Calculated properties

Within RPBE, the Bi_4 cluster on Mo(110) with a 1/2 ML (2×1) O overlayer in threefold hollows (most stable cluster geometry obtained, surface reaction not included) (remark: the same calculation in r2SCAN+rVV10 missed its lab check; a larger cell may hold a lower, longer shape; the flat form isn't level) is found to have a binding energy per atom against isolated adatoms (positive if bound) of -0.14 eV, an energy to detach one atom as an isolated adatom of -0.40 eV, a binding energy per atom against free atoms (positive if bound) of 2.11 eV and an energy to split into adsorbed clusters of 2 and 2 atoms of -0.47 eV. Within PBEsol, monolayer WS2 with an adsorbed Re_4 cluster (most stable cluster geometry obtained, surface reaction not included) (remark: the same calculation in r2SCAN+rVV10 missed its lab check; the intact adatom is only metastable; rests on an intact structure that is metastable against reacting with the surface) is found to have a binding energy per atom against isolated adatoms (positive if bound) of 3.07 eV and an energy to detach one atom as an isolated adatom of 4.74 eV. a 4-atom Pd cluster on β-Si3N4(10-10) with 4.5 NH2 and 4.5 NH per nm² (lowest form found, unreacted with the surface) was studied in PBEsol (remark: the same calculation in r2SCAN+rVV10 missed its lab check; may include a change of the surface itself), where its binding energy per atom against isolated adatoms (positive if bound) equals 0.59 eV and its energy to detach one atom as an isolated adatom equals 1.27 eV. a 4-atom Sb cluster on Rh(111) (lowest form found, unreacted with the surface) was studied in PBEsol (remark: the same calculation in r2SCAN+rVV10 missed its lab check), where its binding energy per atom against isolated adatoms (positive if bound) equals -0.03 eV, its energy to detach one atom as an isolated adatom equals -0.12 eV, its binding energy per atom against free atoms (positive if bound) equals 4.97 eV and its energy to split into adsorbed clusters of 2 and 2 atoms equals -0.17 eV. Pt_2 on clean C54 TiSi2(001) (best structure found, including reacted configurations) was studied in PBEsol (remark: the same calculation in r2SCAN+rVV10 missed its lab check; may include a change of the surface itself; it reacts with the surface, and a lower structure may well be missing; the thin slab distorts; the surface is metastable, as it has a lower form), where its binding energy per atom against isolated adatoms (positive if bound) equals 0.20 eV and its energy per atom relative to the bulk metal equals -0.84 eV. Within rev-vdW-DF2, Ru_3/Si(100)-(2×1) with each dimer capped by one OH and one H, all OH groups lying along one side of the row (best structure found, including reacted configurations) (remark: the same calculation in r2SCAN+rVV10 missed its lab check; may include a change of the surface itself; an atom lies within the surface; the lowest form lies wholly beneath the top layer; it reacts with the surface, and a lower structure may well be missing) is found to have a binding energy per atom against isolated adatoms (positive if bound) of 0.35 eV, an energy per atom relative to the bulk metal of 0.64 eV and a binding energy per atom against free atoms (positive if bound) of 6.52 eV. Bi_3 cluster on the clean MgO(100) surface (most stable cluster geometry obtained, surface reaction not included) was studied in PBEsol (remark: the same calculation in r2SCAN+rVV10 missed its lab check; a cluster changed between flat and heaped in this method; the heaped form may be barely stable, or a saddle; the flat form isn't level), where its binding energy per atom against isolated adatoms (positive if bound) equals 1.58 eV, its energy to detach one atom as an isolated adatom equals 2.28 eV and its binding energy per atom against free atoms (positive if bound) equals 2.12 eV. Within r²SCAN+rVV10, a 4-atom Mn cluster on TiN(111), with a full layer of F in the places of the next N (lowest form found, unreacted with the surface) (remark: this method missed its lab check; rests on an intact structure that is metastable against reacting with the surface; an idealized termination) is found to have a binding energy per atom against isolated adatoms (positive if bound) of 1.19 eV, an energy to detach one atom as an isolated adatom of 2.15 eV, a binding energy per atom against free atoms (positive if bound) of 1.34 eV and an energy to split into adsorbed clusters of 2 and 2 atoms of 2.12 eV. Within RPBE, a 2-atom Al cluster on bare TaC(100) (lowest form found, unreacted with the surface) (remark: the same calculation in r2SCAN+rVV10 missed its lab check) is found to have a binding energy per atom against isolated adatoms (positive if bound) of 0.27 eV, an energy to detach one atom as an isolated adatom of 0.54 eV, an energy per atom relative to the bulk metal of 0.24 eV and a binding energy per atom against free atoms (positive if bound) of 2.92 eV. Within rev-vdW-DF2, a 5-atom Sb cluster on monolayer MoTe2 (lowest form found, unreacted with the surface) (remark: the same calculation in r2SCAN+rVV10 missed its lab check) is found to have a binding energy per atom against isolated adatoms (positive if bound) of 1.86 eV, an energy to detach one atom as an isolated adatom of 1.36 eV, a binding energy per atom against free atoms (positive if bound) of 2.44 eV and an energy to split into adsorbed clusters of 3 and 2 atoms of 2.06 eV. Fe_5/1T-PtSe2 (monolayer) (most stable cluster geometry obtained, surface reaction not included) was studied in PBEsol (remark: the same calculation in r2SCAN+rVV10 missed its lab check; rests on an intact structure that is metastable against reacting with the surface), where its binding energy per atom against isolated adatoms (positive if bound) equals 0.84 eV, its energy to detach one atom as an isolated adatom equals 1.16 eV, its energy per atom relative to the bulk metal equals 1.98 eV and its binding energy per atom against free atoms (positive if bound) equals 3.67 eV. Within rev-vdW-DF2, Mo_3 on clean monoclinic ZrO2(-111) (most stable cluster geometry obtained, surface reaction not included) (remark: the same calculation in r2SCAN+rVV10 missed its lab check; a much lower form may have been missed; rests on an intact structure that is metastable against reacting with the surface; the flat form isn't level) is found to have a binding energy per atom against isolated adatoms (positive if bound) of 2.08 eV and an energy to detach one atom as an isolated adatom of 2.85 eV. a 4-atom Sb cluster on Pt(111) (lowest form found, unreacted with the surface) was studied in r²SCAN+rVV10 (remark: this method missed its lab check; a larger cell may hold a lower, longer shape; the program warned about an electronic state), where its binding energy per atom against isolated adatoms (positive if bound) equals -0.43 eV, its energy to detach one atom as an isolated adatom equals -0.73 eV, its binding energy per atom against free atoms (positive if bound) equals 4.61 eV and its energy to split into adsorbed clusters of 2 and 2 atoms equals -0.68 eV. W_2 cluster on the clean GaN(10-10) surface (most stable cluster geometry obtained, surface reaction not included) was studied in r²SCAN+rVV10 (remark: this method missed its lab check; the intact adatom is only metastable; rests on an intact structure that is metastable against reacting with the surface), where its binding energy per atom against isolated adatoms (positive if bound) equals 0.76 eV and its energy to detach one atom as an isolated adatom equals 1.52 eV. Within rev-vdW-DF2, Ir_2 cluster on the hydroxylated (-111) surface of monoclinic HfO2 with 2.3 nm⁻² terminal OH and 2.3 nm⁻² bridging OH (best structure found, including reacted configurations) (remark: the same calculation in r2SCAN+rVV10 missed its lab check; it reacts with the surface, and a lower structure may well be missing) is found to have a binding energy per atom against isolated adatoms (positive if bound) of 0.39 eV. Within r²SCAN+rVV10, Zn_2 cluster on the clean NiAl(110) surface (most stable cluster geometry obtained, surface reaction not included) (remark: this method missed its lab check) is found to have a binding energy per atom against isolated adatoms (positive if bound) of 0.02 eV, an energy to detach one atom as an isolated adatom of 0.04 eV, an energy per atom relative to the bulk metal of 0.15 eV and a binding energy per atom against free atoms (positive if bound) of 1.54 eV.